crystal & system & theory & remark & distance from Ga to its nearest bonded N neighbour [Å] & longest Ga-N bond distance [Å] & d(Ga–C_ads) [Å] \\
\hline
GaN(10$\bar{1}$0) with one NH$_{2}$ adsorbed at each top-layer Ga site and one H at each top-layer N site & surface Ga atom (bonded to 3 N, and to C of the adsorbate; 1.7 Å below the adsorbate-free surface's top heavy atom) beside reacted CO (turned into CH2NO (with NH2 from the slab, on Ga)), areal coverage of 1.01 per square nanometer & r²SCAN+rVV10 & other products may be lower & 1.95 & 1.96 & 2.03 \\